Calculated properties

formula, symmetry, method, remark, result
ScPtSn, "P-62c, #190", r²SCAN, -, resistivity–mean free path product along the worst axis 55.1 ×10⁻¹⁶ Ω m²
Cu3AlS4, "I-42m, #121", r²SCAN, "metallic, and in good metals electrons carry most of the heat", "electronic thermal conductivity from the Wiedemann–Franz law at 300 K 19 W/m-K; bulk/shear modulus ratio 3.68; v_l 5.49 km s⁻¹; transverse sound velocity 2.45 km s⁻¹; mean acoustic wave velocity 2.77 km s⁻¹; Debye temperature θ_D 315 K; κ_L,min 0.85 W/m-K"
CaZn2Ga3, "P6/mmm, #191", r²SCAN, -, reflectance dip wavelength 530 nm; dip reflectivity R_dip 63 %
Y3TeO7, Cmcm, r²SCAN, -, N(E_F) 0.15 per eV per atom
SrCrO3, "P2_1/m, #11", r2SCAN+U, -, volume 11.5 Å³ per atom
Cs2Mo3O(PO4)(P2O7)2, P21/m, r2SCAN+U, -, formation energy per atom -2.42 eV atom⁻¹
Au5Zn2Ga2, C2/m, r²SCAN, -, formation energy per atom -0.18 eV atom⁻¹
Pt3Cu4, "R-3, #148", r²SCAN, -, "plasma frequency ω_p 4.63 eV; RMS Fermi velocity 4.07 ×10⁵ m/s; λ × ρ_0 12.4 ×10⁻¹⁶ Ω m²; ω_p,min 4.55 eV; ħω_p (max) 4.79 eV; figure of merit ρλ along the optimal transport axis 12.2 ×10⁻¹⁶ Ω m²"